Relaxed structures from a DFT study of these cases, among others:
- the reaction 1/2 S2(g) → S(surface) on initially bare W(110), after adsorbing 1.2 S per nm²
- the reaction S(g) → S(surface) on initially bare W(110), after adsorbing 1.2 S per nm²
- the reaction H2S(g) → S(surface) + H2(g) on initially bare W(110), after adsorbing 1.2 S per nm²
- the removal of one surface atom as W(g) on initially bare W(110), after adsorbing 1.2 S per nm²
- the removal of one surface atom as W(g) on bare W(110)
- the reaction 1/2 S2(g) → S(surface) on initially bare W(110), after adsorbing 3.5 S per nm²
- the reaction S(g) → S(surface) on initially bare W(110), after adsorbing 3.5 S per nm²
- the reaction H2S(g) → S(surface) + H2(g) on initially bare W(110), after adsorbing 3.5 S per nm²

They can include metastable forms and reference structures, such as a clean host or a free molecule. Learned potentials proposed many of the starting structures, and made any amorphous part.

The surface at one coverage (SW60), relaxed in r2SCAN+rVV10 with the first 24 atoms held:
61
Lattice="10.4849 0 0 -3.8127 8.0879 0 0 0 28" pbc="T T F"
W 1.43 0.674 2
W 6.672 0.674 2
W -0.953 2.022 2
W 4.289 2.022 2
W 1.906 3.37 2
W 7.149 3.37 2
W -0.477 4.718 2
W 4.766 4.718 2
W -2.86 6.066 2
W 2.383 6.066 2
W 0 7.414 2
W 5.242 7.414 2
W 0 0 4.235
W 5.242 0 4.235
W 2.86 1.348 4.235
W 8.102 1.348 4.235
W 0.477 2.696 4.235
W 5.719 2.696 4.235
W -1.906 4.044 4.235
W 3.336 4.044 4.235
W 0.953 5.392 4.235
W 6.196 5.392 4.235
W -1.43 6.74 4.235
W 3.813 6.74 4.235
W 1.433 0.676 6.48
W 6.668 0.677 6.466
W -0.949 2.02 6.466
W 4.286 2.021 6.48
W 1.907 3.368 6.482
W 7.148 3.369 6.47
W -0.474 4.719 6.476
W 4.765 4.713 6.466
W -2.858 6.071 6.466
W 2.381 6.065 6.476
W -0.001 7.416 6.482
W 5.244 7.415 6.47
W 0.011 0.005 8.71
W 2.86 1.348 8.735
W 8.102 1.348 8.703
W 0.475 2.706 8.732
W 5.708 2.691 8.71
W 8.559 4.035 8.679
W 3.33 4.052 8.732
W 0.953 5.392 8.721
W 6.196 5.392 8.704
W -1.423 6.732 8.732
W 3.832 6.749 8.679
W 1.432 8.078 8.732
W 1.435 0.676 10.879
W 6.68 0.677 10.864
W 4.284 2.02 10.878
W 9.524 2.019 10.864
W 1.903 3.376 10.942
W 7.15 3.37 10.852
W -0.551 4.684 10.896
W 4.774 4.722 10.864
W 2.457 6.101 10.896
W 7.617 6.062 10.864
W 0.003 7.408 10.942
W 5.241 7.414 10.852
S 0.955 5.389 12.61

The surface at one coverage (S3W60), relaxed in r2SCAN+rVV10 with the first 24 atoms held:
63
Lattice="10.4849 0 0 -3.8127 8.0879 0 0 0 28" pbc="T T F"
W 1.43 0.674 2
W 6.672 0.674 2
W -0.953 2.022 2
W 4.289 2.022 2
W 1.906 3.37 2
W 7.149 3.37 2
W -0.477 4.718 2
W 4.766 4.718 2
W -2.86 6.066 2
W 2.383 6.066 2
W 0 7.414 2
W 5.242 7.414 2
W 0 0 4.235
W 5.242 0 4.235
W 2.86 1.348 4.235
W 8.102 1.348 4.235
W 0.477 2.696 4.235
W 5.719 2.696 4.235
W -1.906 4.044 4.235
W 3.336 4.044 4.235
W 0.953 5.392 4.235
W 6.196 5.392 4.235
W -1.43 6.74 4.235
W 3.813 6.74 4.235
W 1.432 0.669 6.468
W 6.672 0.674 6.479
W -0.953 2.022 6.479
W 4.287 2.027 6.468
W 1.907 3.37 6.479
W 7.151 3.365 6.468
W -0.479 4.723 6.468
W 4.766 4.718 6.479
W -2.859 6.066 6.479
W 2.385 6.061 6.468
W 0 7.414 6.479
W 5.24 7.419 6.468
W 0 0 8.738
W 5.242 0 8.665
W 2.859 1.348 8.739
W 8.102 1.348 8.711
W 0.477 2.696 8.665
W 5.719 2.696 8.738
W -1.906 4.044 8.739
W 3.336 4.044 8.711
W 0.953 5.392 8.738
W 6.196 5.392 8.665
W -1.43 6.74 8.711
W 3.813 6.74 8.739
W 6.591 0.637 10.892
W 1.43 0.673 10.906
W 4.288 2.023 10.906
W -0.872 2.06 10.892
W 1.825 3.333 10.892
W 7.149 3.369 10.906
W -0.477 4.719 10.906
W 4.847 4.756 10.892
W 7.544 6.029 10.892
W 2.383 6.065 10.906
W 5.242 7.415 10.906
W 0.081 7.452 10.892
S 8.102 1.347 12.583
S 3.339 4.037 12.583
S -1.428 6.736 12.583

The surface at one coverage (S4W60), relaxed in r2SCAN+rVV10 with the first 24 atoms held:
64
Lattice="10.4849 0 0 -3.8127 8.0879 0 0 0 28" pbc="T T F"
W 1.43 0.674 2
W 6.672 0.674 2
W -0.953 2.022 2
W 4.289 2.022 2
W 1.906 3.37 2
W 7.149 3.37 2
W -0.477 4.718 2
W 4.766 4.718 2
W -2.86 6.066 2
W 2.383 6.066 2
W 0 7.414 2
W 5.242 7.414 2
W 0 0 4.235
W 5.242 0 4.235
W 2.86 1.348 4.235
W 8.102 1.348 4.235
W 0.477 2.696 4.235
W 5.719 2.696 4.235
W -1.906 4.044 4.235
W 3.336 4.044 4.235
W 0.953 5.392 4.235
W 6.196 5.392 4.235
W -1.43 6.74 4.235
W 3.813 6.74 4.235
W 1.428 0.675 6.477
W 6.67 0.678 6.476
W 4.292 2.024 6.483
W 9.531 2.016 6.461
W 1.907 3.376 6.463
W 7.146 3.369 6.483
W -0.476 4.719 6.477
W 4.767 4.717 6.475
W 2.387 6.068 6.487
W 7.62 6.069 6.463
W 0.005 7.411 6.462
W 5.238 7.412 6.486
W 8.106 1.344 8.745
W 2.863 1.359 8.653
W 0.475 2.695 8.72
W 5.719 2.696 8.724
W 8.568 4.049 8.653
W 3.332 4.054 8.745
W 0.946 5.372 8.692
W 6.19 5.403 8.745
W -1.429 6.74 8.72
W 3.806 6.753 8.701
W -3.793 8.082 8.692
W 1.429 8.081 8.745
W 1.469 0.706 10.883
W -0.96 2.048 10.865
W 4.208 1.982 10.889
W 1.9 3.348 10.916
W 7.232 3.407 10.889
W -0.526 4.708 10.883
W 4.78 4.686 10.924
W -2.841 6.057 10.917
W -0.015 7.435 10.863
W 5.207 7.398 10.949
W 6.663 0.695 10.992
W 2.419 6.082 10.951
S 5.688 2.76 12.593
S 1.058 4.959 12.635
S -3.546 7.734 12.635
S 3.578 7.239 12.745

The surface at one coverage (S6W60), relaxed in r2SCAN+rVV10 with the first 24 atoms held:
66
Lattice="10.4849 0 0 -3.8127 8.0879 0 0 0 28" pbc="T T F"
W 1.43 0.674 2
W 6.672 0.674 2
W -0.953 2.022 2
W 4.289 2.022 2
W 1.906 3.37 2
W 7.149 3.37 2
W -0.477 4.718 2
W 4.766 4.718 2
W -2.86 6.066 2
W 2.383 6.066 2
W 0 7.414 2
W 5.242 7.414 2
W 0 0 4.235
W 5.242 0 4.235
W 2.86 1.348 4.235
W 8.102 1.348 4.235
W 0.477 2.696 4.235
W 5.719 2.696 4.235
W -1.906 4.044 4.235
W 3.336 4.044 4.235
W 0.953 5.392 4.235
W 6.196 5.392 4.235
W -1.43 6.74 4.235
W 3.813 6.74 4.235
W 1.43 0.674 6.489
W 6.672 0.674 6.466
W -0.953 2.022 6.464
W 4.289 2.022 6.489
W 1.906 3.37 6.466
W 7.149 3.37 6.489
W -0.477 4.718 6.489
W 4.766 4.718 6.464
W -2.86 6.066 6.466
W 2.383 6.066 6.489
W 0 7.414 6.464
W 5.242 7.414 6.489
W 5.24 -0.001 8.741
W 8.104 1.349 8.741
W 2.851 1.366 8.677
W 0.474 2.695 8.741
W 5.727 2.678 8.678
W 3.338 4.045 8.741
W -1.915 4.062 8.677
W 0.961 5.374 8.678
W 6.193 5.391 8.741
W -1.428 6.741 8.741
W 3.804 6.758 8.677
W -3.805 8.07 8.678
W 1.429 0.675 10.94
W -0.954 2.022 10.868
W 4.289 2.023 10.939
W 7.148 3.37 10.94
W -0.477 4.719 10.939
W 4.766 4.718 10.868
W 2.382 6.067 10.94
W -0.001 7.415 10.868
W 5.242 7.415 10.939
W 6.672 0.674 10.978
W 1.906 3.37 10.978
W -2.86 6.066 10.979
S 2.669 1.752 12.695
S 5.91 2.29 12.696
S -2.097 4.448 12.696
S 1.144 4.986 12.696
S 3.623 7.144 12.696
S -3.622 7.682 12.696

The surface at one coverage (S9W60), relaxed in r2SCAN+rVV10 with the first 24 atoms held:
69
Lattice="10.4849 0 0 -3.8127 8.0879 0 0 0 28" pbc="T T F"
W 1.43 0.674 2
W 6.672 0.674 2
W -0.953 2.022 2
W 4.289 2.022 2
W 1.906 3.37 2
W 7.149 3.37 2
W -0.477 4.718 2
W 4.766 4.718 2
W -2.86 6.066 2
W 2.383 6.066 2
W 0 7.414 2
W 5.242 7.414 2
W 0 0 4.235
W 5.242 0 4.235
W 2.86 1.348 4.235
W 8.102 1.348 4.235
W 0.477 2.696 4.235
W 5.719 2.696 4.235
W -1.906 4.044 4.235
W 3.336 4.044 4.235
W 0.953 5.392 4.235
W 6.196 5.392 4.235
W -1.43 6.74 4.235
W 3.813 6.74 4.235
W 1.433 0.683 6.47
W 6.678 0.677 6.471
W -0.942 2.021 6.486
W 4.281 2.026 6.471
W 1.907 3.369 6.494
W 7.142 3.364 6.467
W -0.476 4.706 6.473
W 4.76 4.709 6.486
W 2.392 6.058 6.473
W 7.619 6.063 6.471
W 0.001 7.411 6.467
W 5.251 7.415 6.467
W 5.262 0.014 8.639
W -1.453 6.734 8.639
W 2.861 1.344 8.737
W 8.139 1.349 8.692
W 5.718 2.684 8.735
W -1.894 4.022 8.705
W 0.968 5.36 8.712
W 6.171 5.364 8.691
W 3.822 6.716 8.706
W -3.803 8.082 8.734
W 0.505 2.672 8.76
W 3.337 4.007 8.76
W 0.047 7.316 10.791
W 6.837 0.63 10.882
W 7.066 3.305 10.946
W -0.547 4.788 10.872
W 7.555 5.911 10.88
W 2.373 6.165 10.872
W 5.346 7.436 10.945
W 1.551 0.541 11.066
W 4.315 1.844 11.066
W -0.884 2.089 11.072
W 1.901 3.382 11.142
W 4.67 4.707 11.071
S -1.382 6.603 12.567
S 1.505 7.963 12.567
S -0.163 0.544 12.698
S 7.844 1.902 12.673
S 5.403 3.168 12.698
S 0.09 3.549 12.748
S 2.925 4.885 12.748
S 5.934 5.944 12.672
S 2.644 1.807 12.778

The surface at one coverage (S12W60), relaxed in r2SCAN+rVV10 with the first 24 atoms held:
72
Lattice="10.4849 0 0 -3.8127 8.0879 0 0 0 28" pbc="T T F"
W 1.43 0.674 2
W 6.672 0.674 2
W -0.953 2.022 2
W 4.289 2.022 2
W 1.906 3.37 2
W 7.149 3.37 2
W -0.477 4.718 2
W 4.766 4.718 2
W -2.86 6.066 2
W 2.383 6.066 2
W 0 7.414 2
W 5.242 7.414 2
W 0 0 4.235
W 5.242 0 4.235
W 2.86 1.348 4.235
W 8.102 1.348 4.235
W 0.477 2.696 4.235
W 5.719 2.696 4.235
W -1.906 4.044 4.235
W 3.336 4.044 4.235
W 0.953 5.392 4.235
W 6.196 5.392 4.235
W -1.43 6.74 4.235
W 3.813 6.74 4.235
W 0.005 7.416 6.448
W 1.426 0.685 6.474
W 6.672 0.678 6.471
W 4.289 2.035 6.492
W 9.527 2.022 6.475
W 1.919 3.377 6.457
W 7.139 3.368 6.488
W -0.471 4.71 6.471
W 4.768 4.721 6.472
W 2.395 6.06 6.489
W 7.62 6.064 6.47
W 5.236 7.412 6.493
W -1.466 6.726 8.646
W 2.868 1.349 8.676
W 0.503 2.723 8.725
W 5.722 2.68 8.724
W 8.549 4.064 8.687
W 0.961 5.39 8.669
W 3.801 6.756 8.732
W 1.405 8.075 8.654
W 6.677 8.066 8.684
W 8.116 1.369 8.776
W 3.351 4.051 8.759
W 6.185 5.398 8.752
S -0.68 1.726 10.522
W -0.048 7.358 10.743
W 6.528 0.62 10.848
W 1.968 3.412 10.928
W 4.801 4.72 10.919
W -0.482 4.77 10.918
W -2.849 6.058 10.908
W 1.501 0.636 10.956
W 4.265 1.971 11.091
W 7.143 3.278 11.057
W 2.35 6.086 11.085
W 5.163 7.507 11.097
S 7.991 1.306 12.57
S 1.206 7.987 12.635
S 2.459 1.926 12.733
S 5.421 3.295 12.735
S -2.091 4.577 12.66
S 1.106 4.726 12.72
S 4.111 6.12 12.733
S -3.466 7.533 12.707
W 8.302 1.442 14.94
S -0.232 2.35 15.072
S 6.77 2.678 15.775
S 4.449 7.558 15.768

A gas (S3W), relaxed in r2SCAN+rVV10:
4
S3W
W -0.005 -0.002 -0.568
S 1.986 0.002 0.17
S -0.991 1.718 0.192
S -0.989 -1.717 0.206
